Q: What does r2SCAN on r2SCAN+rVV10 geometries give for a Hf atom (in C6H16HfN2; bonded to 2 N, and to 3 O of the surface) of the adsorbed product of the step O-H* + O-Hf(NEtMe)3* → (O)2Hf(NEtMe)2* + HNEtMe (earlier: Hf(NEtMe)4 binds at O-H and loses NEtMe as HNEtMe) on a-InGaZnO$_{4}$ (6.9 OH/nm²) (coverage 0.86 × 10¹⁴ cm⁻²) (remark: one small patch, and a learned potential made the glass; the surface is metastable, as it has a lower form; the product may have lower forms)?
A: The Bader charge of Hf (ground state) is 2.43 e, the Bader charge of Hf (with the core hole, counting its charge) is 2.50 e and the adsorbate's gain of Bader electrons with the core hole (which overstates the charge transfer) is 0.52.

Q: What does PBEsol ΔSCF on r2SCAN+rVV10 geometries give for a C atom (in C9H24HfN3; bonded to 3 H and N; one of 3 alike) of the adsorbed product of the step O-H* + Hf(NEtMe)4 → O-Hf(NEtMe)3* + HNEtMe on Ge(100)-(2×1), with one OH and one H on each dimer, and every OH on the same side of the row (coverage 0.78 per nm²) (remark: not checked against measurements; the product may have lower forms)?
A: The core-level C 1s binding-energy shift (relative to C bonded to 3 H and N in gaseous Hf(NEtMe)4, a mean over 4 such atoms) is -0.35 eV.